DFT results

DFT (r2SCAN) predicts that Li5CrS3 [P4/nmm] has an energy of formation of -1.29 eV/atom.
r²SCAN+rVV10 predicts that triclinic ThI3Cl [P-1] has an energy of formation of -1.69 eV/atom.
r²SCAN+U gives SrFe2O4 [F-43m] an energy of formation of -1.71 eV/atom.
r²SCAN+rVV10 predicts that triclinic KTlPb2S3 [P-1] has an energy of formation of -0.73 eV/atom.
DFT (PBEsol) gives tetragonal Pa2GeAs2 [P4/nmm] an energy of formation of -0.85 eV/atom.
DFT (r2SCAN) predicts that hexagonal Zr2TaAlB8 [P6/mmm] has an energy of formation of -0.69 eV/atom.
hybrid DFT (HSE06) predicts that NaLu2NbO6 [R3] has an energy of formation of -3.11 eV/atom.
r²SCAN+U gives Rb3FeO4 [Fmm2] an energy of formation of -1.46 eV/atom.
r²SCAN+rVV10 gives triclinic Na2(HSO4)2·H2O [P1] an energy of formation of -1.51 eV/atom.
DFT (r2SCAN) gives orthorhombic CaCu2O3 [Pmmn] an energy of formation of -1.57 eV/atom.
DFT (r2SCAN) gives monoclinic RbLiMoO4 [Cc] an energy of formation of -2.31 eV/atom.
DFT (r2SCAN) predicts that orthorhombic KBeF3 [P212121] has an energy of formation of -3.38 eV/atom.
DFT (r2SCAN) predicts that monoclinic Na9Sm6NbO16 [P2/m] has an energy of formation of -2.79 eV/atom.
r²SCANh gives triclinic Mg3Sn2P4Po [P1] an energy of formation of -0.46 eV/atom.
DFT (r2SCAN) predicts that CsAu2As [Pnma] has an energy of formation of -0.38 eV/atom.
DFT (r2SCAN) gives orthorhombic Rb2KTaSe4 [Fddd] an energy of formation of -1.29 eV/atom.
DFT (r2SCAN) predicts that monoclinic K2ZnGeTe4 [C2] has an energy of formation of -0.70 eV/atom.
DFT (r2SCAN) predicts that Zr2Ni2AlSb [R3m] has an energy of formation of -0.76 eV/atom.
DFT (r2SCAN) gives hexagonal Y3CHSe2 [P63/mmc] an energy of formation of -1.50 eV/atom.
DFT (r2SCAN) gives rhombohedral LaRhTe [R3m] an energy of formation of -1.27 eV/atom.
DFT (r2SCAN) predicts that cubic LiGd2Os [Fm-3m] has an energy of formation of -0.14 eV/atom.
DFT (PBE) gives rhombohedral CrNi3Si4 [R3] an energy of formation of -0.43 eV/atom.
DFT (PBE) predicts that orthorhombic La4PtIn2Ge3 [Immm] has an energy of formation of -0.82 eV/atom.
r²SCAN+rVV10 gives tetragonal Ta2Te [P4/nmm] an energy of formation of -0.26 eV/atom.
r²SCAN+U predicts that trigonal CaMn2O8 [P-3m1] has an energy of formation of -1.39 eV/atom.
HSEsol gives BeGaBS4 [I-4] an energy of formation of -0.77 eV/atom.
r²SCAN+rVV10 predicts that tetragonal LuYN2 [P4/mmm] has an energy of formation of -2.08 eV/atom.
DFT (PBE) gives cubic Dy3HgC [Pm-3m] an energy of formation of -0.38 eV/atom.
DFT (PBE) gives rhombohedral Ti5B2C4 [R-3m] an energy of formation of -0.89 eV/atom.
r²SCAN+rVV10 predicts that hexagonal ScBe3As3 [P63/mmc] has an energy of formation of -0.56 eV/atom.
vdW-DF-cx gives vacancy-ordered double perovskite Rb2SnBr6 an energy of formation of -1.25 eV/atom.
DFT (r2SCAN) predicts that rhombohedral YAl(BO3)2 [R-3] has an energy of formation of -3.16 eV/atom.